Calculated properties

## Hf (P63/mmc), in shear on (0001) along [2-1-10], other stresses relaxed
r2SCAN meta-GGA results
bond length d of the most stretched Hf–Hf pair at a shear strain of 17.5%: 3.410 Å
bond length d of the most stretched Hf–Hf pair at a shear strain of 19.2%: 3.446 Å
bond length d of the most stretched Hf–Hf pair at a shear strain of 21%: 3.483 Å

## beta-gallium oxide (C2/m), Fe_Ga–Ge_Ga complex, charge +1, spin 5/2, on the Ga site with 4 O at a mean 1.84 Å and the Ga site with 6 O at a mean 2.00 Å, about C1 symmetry, nucleus: Fe with 6 O at 1.93 to 2.22 Å, part of the defect and with the most spin
HSE06 hybrid DFT results
spin density integrated over the atom's Voronoi cell: 4.307 electrons
Ns↑ − Ns↓ in the atom's PAW sphere: 0.013 electrons
Np↑ − Np↓ in the atom's PAW sphere: 0.024 electrons
Nd↑ − Nd↓ in the atom's PAW sphere: 4.230 electrons

## aluminum nitride, B_Al–Ca_Al complex, charge -1, atom: N with 1 B at 1.45 Å, 2 Al at 1.87 Å and 1 Ca at 2.24 Å, 1.5 Å from the defect
HSE06 ΔSCF on r2SCAN geometries results
remark: such values missed their lab check
N 1s core-electron binding energy shift (ΔCEBE) relative to the pristine lattice: -0.68 eV

## gas-phase dissociative electron attachment e⁻ + WO2H(OiPr) → WO2(OiPr) + H⁻
CCSD(T)//ωB97X-D3(BJ) results
remark: not checked against measurements; some of this molecule's thresholds have a large triples correction
thermochemical reaction threshold ΔE(0 K): 2.74 eV

## non-crystalline In–Ga–Zn oxide with [In]:[Ga]:[Zn] = 2:3:1, O atom (neighbours Ga at 1.82 Å (which has 4 O), Ga at 1.85 Å (5 O), Zn at 1.94 Å (4 O)), defect-free, quenched sample 3, 1 eV broadening, energy scale calibrated to ZnO's measured peak
r2SCAN with a full core hole results
remark: not checked against measurements; a learned potential made the glass
σ_peak (O K-edge absorption, 1st of 2 peaks): 1.23 Mb
O K-edge absorption cross section at the 2nd of 2 peaks: 0.43 Mb

## gas-phase abstraction reaction between Sc(N(CH3)2)3 and NH2 producing Sc(CH3NCH2)(N(CH3)2)2 plus NH3
ωB97X-D3(BJ) results
ΔSr(T = 298 K, P = 1 bar): 11.9 J/(mol K)
ZPE correction to ΔH_rxn: 5.9 kJ/mol

## reactant complex of the gas-phase protolysis Ni(tmeda)ClF + HF → Ni(tmeda)F2 + HCl, triplet; tmeda: tetramethylethylenediamine
PW6B95-D3(BJ)//ωB97X-D3(BJ) results
remark: not checked against measurements
H_rel (298 K, separated reactants as zero): -71.6 kJ/mol

## copper dialuminide (I4/mcm), osmium impurity atoms dissolved, rich limits set by the pure elements or spontaneous vacancies, ignoring other compounds
PBEsol on r2SCAN geometries results
remark: the same calculation in r2SCAN missed its lab check
activation energy for Al-vacancy-mediated diffusion at equilibrium under Cu-rich conditions, referenced to the most stable site: 3.00 eV
Q (V_Al mechanism, equilibrium, Al-rich, from the most stable site): 4.04 eV

## chlorinated monoclinic HfO2(-111), with 2.3 terminal Cl and 6.9 bridging Cl per nm², surface Hf atom (bonded to 4 O and 3 Cl, and to O of the adsorbate; 1.9 Å below the adsorbate-free surface's top heavy atom) beside intact adsorbed HCOOH, coverage 0.76 per nm²
r2SCAN+rVV10 results
Hf-O bond length (min): 2.01 Å
maximum Hf–O bond length: 2.31 Å
Hf-Cl bond length (min): 2.63 Å
maximum Hf–Cl bond length: 2.68 Å
Hf(surface)-O(adsorbate) bond distance: 2.32 Å

## HfSiO4 (I41/amd), Al on Si's site next to P on Si's site, charge 0, atom: Al with 4 O at 1.72 to 1.73 Å, part of the defect
r2SCAN ΔSCF results
remark: such values missed their lab check, which had only other elements
ΔEB(Al 2p) relative to Al_Si (q = -1): 0.29 eV
initial-state Al 2p binding-energy shift with respect to the Al_Si defect with charge -1: 0.28 eV
final-state contribution to the Al 2p core-level shift relative to Al on the Si site in charge state -1: 0.01 eV

## adsorbed Mo monomer at a type-B step (triangular microfacet) on Co(0001)
r2SCAN+rVV10 results
remark: this method missed its lab check on metal adatoms
E_ads(step foot) relative to the gas-phase atom (negative = exothermic): -4.108 eV

## N on O's site near the interface of Al2O3 on Al0.25Ga0.75N(0001), 4.5 Å into the amorphous Al2O3 from interface 2, the N face, (000-1), of Al0.25Ga0.75N against Al2O3, at a site bonded to 3 Al
HISS results
remark: one site in one model; shallow levels aren't counted
stable charge state at the VBM of Al0.25Ga0.75N: 1 e
q(EF = E_CBM), Al0.25Ga0.75N: -1 e

## the reaction HCOOH* → HCO* + OH* on Mo(321) precovered with 6.3 Br per nm², 1.11 nm² cell
harmonic transition-state theory on rev-vdW-DF2 results
remark: this method missed its lab check on clean surfaces' barriers
log10 of the rate constant of the forward reaction in s⁻¹ at 200 °C: 10.4
log10 of the rate constant of the forward reaction in s⁻¹ at 300 °C: 10.9
log10 of the rate constant of the forward reaction in s⁻¹ at 400 °C: 11.2
log10 of the reverse rate coefficient in s⁻¹ per surface site at 300 °C, for unit coverages of the reacting species: -3.5

## a 2-atom Co cluster on bare α-MoO3(010), lowest form found, unreacted with the surface
r2SCAN+rVV10 results
remark: this method missed its lab check; may include a change of the surface itself; an atom lies within the surface
average binding energy per atom of the supported cluster, free-atom reference (positive = bound): 3.98 eV

## sphalerite-type Al0.67Sc0.33N with As on 2.08% of the anion positions, stress-free, one quasi-random Al32Sc16N47As cell
r2SCAN+rVV10 results
remark: the same calculation in HSE06 missed its lab check
calculated energy gap (counting any defect levels): 2.48 eV

## α-quartz silica (P3_221), S_O–Sn_Si complex, net spin 1 μB at charge +3 and 0 μB at charge +2, in a metastable form at charge +3
HSE06 hybrid DFT results
remark: it has rearranged away from the named sites; one charge is never the lowest (negative U); an unsure charge correction
ε(+3/+2) − Ev: 0.16 eV
Ec − ε(+3/+2): 7.66 eV

## the aqueous cleavage of the Si-O bond of Si(OH)F2-OH by F⁻, 3 further explicit waters, etchant at 1 mol/L, associative path
ωB97M-V/SMD//B3LYP-D4 results
remark: this method missed its lab check
Gibbs free energy change from the separated reactants to the second intermediate, an adduct, at 25 °C: 67.7 kJ/mol
product-complex free energy at 25 °C, referenced to the free reactants: 15.9 kJ/mol

## a free-standing (011) film of 8 cation layers cut from polar orthorhombic (Pca21) Hf0.5Zr0.5O2, polar axis c, Hf and Zr in alternate planes, with 1 HF taken up on each face per 37 Å² cell
one-shot HSE06 on r2SCAN+rVV10 orbitals and geometries results
remark: not checked against measurements; the bare film is only metastable; it may have no barrier to the lower form; sensitive to the arrangement of H; only metastable
change in ionization potential relative to the bare film (from the bulk VBM, averaged over both surfaces): 1.74 eV

## gas-phase formation of Nb(NH2NH)(CH3)3Cl and HCl from Nb(CH3)3Cl2 and N2H4 by protonolysis
PW6B95-D3(BJ)//ωB97X-D3(BJ) results
remark: the same calculation in ωB97M-V missed its lab check on activation energies; a lower saddle may exist; a far lower saddle may exist
H(TS) − H(separated reactants) at 298 K on the singlet (S = 0) surface: 32.8 kJ/mol

## non-crystalline In–Ga–Zn oxide with [In]:[Ga]:[Zn] = 10:1:1, O atom (bonded to 3 In and 1 Ga; 3.47 Å from the defect) at interstitial H (charge -1; as H on metal; nearest metals In at 1.7 Å, Zn at 2.2 Å, Ga at 3.0 Å, In at 3.1 Å and In at 3.5 Å)
LAK on r2SCAN geometries results
remark: such values missed their lab check; a learned potential made the glass; usually not the lowest form at this charge; includes a lasting rearrangement of the glass
¹⁷O quadrupolar coupling constant C_Q: -1.85 MHz

## regular O atom near the interface of Al2O3 on cation-terminated In0.5Ga0.5As(001), 0.8 Å into the amorphous Al2O3 from interface 2, the lower cation-terminated (001) face of In0.5Ga0.5As against Al2O3, total charge +1, reaction: H in a bond of the channel → H on the interface's O
HSE06 hybrid DFT results
remark: one path at one site in one model; the bonds that change differ from those named; not checked against measurements
activation barrier in the forward direction: 0.95 eV

## reaction AlH2(acac)* → AlH(acac)* + H* on Al/Cu-terminated η2-CuAl(001) (axes b < c < a), acac: acetylacetonate
harmonic transition-state theory on r2SCAN+rVV10//rev-vdW-DF2 results
remark: the same calculation in rev-vdW-DF2 missed its lab check on barriers
log10 of the rate constant of the forward reaction in s⁻¹ at 200 °C: 6.5
log10 of the rate constant of the forward reaction in s⁻¹ at 300 °C: 7.7
log10 of the rate constant of the forward reaction in s⁻¹ at 400 °C: 8.6
log10 of the reverse rate coefficient in s⁻¹ per surface site at 300 °C, for unit coverages of the reacting species: 8.3
log10 of the fraction of gas-phase collisions with the surface that lead to reaction at 300 °C: 0.0

## inverse spinel zinc orthostannate (P4_122), In_Sn
r2SCAN meta-GGA results
Bader charge of the In atom in charge state +1: 1.94 e
Bader charge of the In atom in charge state -1: 1.95 e

## zb-ZnS(110) with one H2S per outermost Zn, 1/3 dissociated into SH + H, adsorbed product of the step S-H* + TiCl4 → S-TiCl3* + HCl, coverage 0.82 per nm²
r2SCAN on r2SCAN+rVV10 geometries results
remark: the surface is metastable, as it has a lower form; the product may have lower forms
ΔE_vac relative to the adsorbate-free surface: 0.59 eV

## Si2CN4 (Aea2), Gd on C's site
DD-RSH-CAM results
distance between Gd and its nearest neighbor N in the +3 charge state: 2.27 Å
Gd off-site displacement, q = +3: 2.16 Å
distance between Gd and its nearest neighbor N in the +1 charge state: 2.16 Å
Gd off-site displacement, q = +1: 1.89 Å
distance between Gd and its nearest neighbor N in the 0 charge state: 1.98 Å
Gd off-site displacement, q = 0: 1.74 Å

## cobalt disilicide (Fm-3m), substrate-free layer, 1.13 nm thick, parallel to the (110) plane, 6 atomic layers, with 5 N atoms/nm² adsorbed in an ordered layer on the top face
PBEsol on rescaled r2SCAN geometries results
N(EF) per atom of the conductor: 0.456 states/(eV atom)

## amorphous Ga-Zn oxide (Ga:Zn = 1:1), O atom (bonded to 2 Ga and 1 Zn; 1.98 Å from the defect) at an O vacancy (charge +2; the missing O was bonded to 2 Ga and 1 Zn; nearest metals Ga at 1.8 Å, Zn at 2.5 Å, Ga at 2.6 Å, Ga at 2.7 Å and Ga at 3.4 Å)
r2SCAN meta-GGA results
remark: not checked against measurements; a learned potential made the glass; includes a lasting rearrangement of the glass; without the cell's charged background, about 0.2 eV higher per unit of positive charge; with the core hole its sign may differ
initial-state contribution to the O 1s binding energy shift from the average over O atoms in the defect-free film: 0.57 eV
ΔEB(O 1s, initial state) with respect to the same site in the defect-free cell: 0.56 eV

## gas-phase dissociative ionization e⁻ + W(CO)5(NMe3) → W(CO)4(NMe3)⁺ (rearranged) + CO + 2 e⁻
PBE0-D3(BJ)//ωB97X-D3(BJ) results
remark: not checked against measurements
thermochemical reaction threshold ΔE(0 K): 8.94 eV

## the transition state in the aqueous cleavage of the Ge-H bond of GeH3-H by HF2⁻ with NH4⁺, 3 further explicit waters, etchant at 1 mol/L, its parts already together, direct path with no adduct; at this point: Ge-F forms, Ge-H breaks and H transfer
B3LYP-D4/C-PCM results
Ge–H(leaving group) distance: 1.892 Å
absolute value of the imaginary frequency: 622 1/cm
incipient Ge–F bond length: 1.976 Å
forming bond–leaving group bond angle: 178 degrees

## CH3CH2OH adsorbate on the Rh(111) slab with a pre-existing adlayer of 1.9 Cp rings/nm², 1.57 nm² cell
RPBE//rev-vdW-DF2 results
remark: the same calculation in rev-vdW-DF2 missed its lab check on clean surfaces; the clean surface's cell may differ in width; it binds differently on the clean surface
coverage-induced change in adsorption energy from the clean surface (positive if weaker): 0.21 eV

## interstitial Bi in amorphous TiB2, relaxed from the largest voids, mean over sites
PBEsol on r2SCAN geometries results
remark: the same calculation in r2SCAN missed its lab check; a learned potential made the glass; the glass settled further at some sites; an estimate, as the glass settled further at some sites; single hops understate the barrier to diffusion
dissolution energy at the saddle point of the lowest-barrier hop, relative to bulk Bi: 7.39 eV

## h-boron nitride, As_i
HSE06 hybrid DFT results
distance between As and its nearest neighbor B in the -3 charge state: 2.04 Å